First-principles data

Task: estimate the RPBE//rev-vdW-DF2 result for ligand dissociation on Si/Ti-terminated Ti5Si3(0001) (*Ti(cyclo[CCHCHCHCHCH])(C6H6) → *Ti(C6H6) + *cyclo[CCHCHCHCHCH]) (remark: the program warned about an electronic state; a much lower path may exist).
Answer: forward barrier E_a,fwd, referenced to the adsorbed reactant 1.00 eV

Task: estimate the RPBE//rev-vdW-DF2 result for the reaction Hf(cyclo[CCHCHCHCH])(CH3)2(Cp)* → Hf(CH3)2(Cp)* + cyclo[CCHCHCHCH]* on Si-terminated HfSi(210) (axes b < c < a) (remark: an adsorbate's ring lies on the surface, and has nearly left its metal).
Answer: forward barrier E_a,fwd, referenced to the adsorbed reactant 0.60 eV